{"compound": "La4 Ni3 Sb8", "space_group": "Fmm2, #42", "system": "Pb_Sb center (site 3 of 3), 1 out of 16", "method": "optB88-vdW", "DOS within ~0.4 eV of E_F [states/eV per atom]": 0.556}
{"compound": "AuBiAs", "space_group": "P213", "system": "neutral Bi interstitial, 24-atom cell", "method": "r²SCAN", "DOS within ~0.4 eV of E_F [states/eV per atom]": 0.364}
{"compound": "Co1 Fe4 Ni1 Sn6", "space_group": "Immm, #71", "method": "BLYP", "DOS within ~0.4 eV of E_F [states/eV per atom]": 0.728, "DOS spin polarization near E_F [%]": -32.27, "highest spin moment of any atom [μ_B]": 1.318}
{"compound": "RhPtGa4", "space_group": "P4/mmm", "method": "OFR2", "DOS within ~0.4 eV of E_F [states/eV per atom]": 0.442}
{"compound": "Mo5 Ta1 W2", "space_group": "I4/mmm, #139", "method": "SCAN+rVV10", "DOS within ~0.4 eV of E_F [states/eV per atom]": 0.451}
{"compound": "Ag2 Al7 La2 Sr1", "space_group": "C2/m, #12", "method": "r²SCAN+SOC", "DOS within ~0.4 eV of E_F [states/eV per atom]": 0.409}
{"compound": "C4 Ge3 Si5 Sn2", "space_group": "P1, #1", "system": "V_Si⁰ center (site 2 of 5), supercell size: 28 atoms", "method": "PBEsol", "DOS within ~0.4 eV of E_F [states/eV per atom]": 0.162}
{"compound": "Ga3 La4 Ni1", "space_group": "Pmm2, #25", "system": "La_Ni⁰ center, supercell size: 32 atoms", "method": "PBEsol", "DOS within ~0.4 eV of E_F [states/eV per atom]": 0.963}
{"compound": "rock-salt indium monoarsenide", "system": "Ti_In center, 1 out of 16", "method": "LDA", "remark": "doubtful", "DOS within ~0.4 eV of E_F [states/eV per atom]": 0.488}
{"compound": "ScTi2Ir9", "space_group": "P4/mmm", "method": "HSE06", "DOS within ~0.4 eV of E_F [states/eV per atom]": 0.658}
{"compound": "Ag5 Al10 Cd1", "space_group": "Imm2, #44", "system": "middle one of the dopant pairs", "method": "LDA", "remark": "doubtful", "DOS within ~0.4 eV of E_F [states/eV per atom]": 0.368}
{"compound": "Ta5Nb5C2N3", "space_group": "P3m1", "method": "r²SCAN+SOC", "DOS within ~0.4 eV of E_F [states/eV per atom]": 0.390}
{"compound": "Nb3 Si2", "space_group": "P4/mbm, #127", "system": "Sn_Nb center (4-fold site), 1 out of 18", "method": "HSE06", "DOS within ~0.4 eV of E_F [states/eV per atom]": 0.409}
{"compound": "Sr1 Zn2", "space_group": "P6/mmm, #191", "system": "In_Zn center, 1 out of 24", "method": "HSE12", "DOS within ~0.4 eV of E_F [states/eV per atom]": 0.565}
{"compound": "Ta7Cr", "space_group": "R-3m", "system": "neutral B interstitial, 32-atom cell", "method": "PBEsol", "DOS within ~0.4 eV of E_F [states/eV per atom]": 1.109}
{"compound": "zinc-blende indium monobismuthide", "method": "LAK", "DOS within ~0.4 eV of E_F [states/eV per atom]": 0.080}